DFT results

Task: estimate the DFT-PBEsol result for Ni2Si (Pnma) (-0.5% uniaxial strain along [001]).
Answer: DOS near EF (about ±0.4 eV) 0.412 states/eV per atom, elastic strain energy 0.229 meV atom⁻¹ and stress along the uniaxial loading direction (positive for tension) -1.257 GPa

Task: estimate the PET-OMAD-S (machine-learned potential) result for BaZrPI (R3m, #160) ((10-10) biaxial strain, ε = -2.4%).
Answer: volume per atom 26.9 A^3/atom